Computed values

r²SCAN run on CaAg2In in Fm-3m, (110) surface finished: surface energy = 0.71 J/m2
r²SCAN+U run on Mn3WO6 in R-3, (11-20) surface finished: surface energy = 0.90 J/m2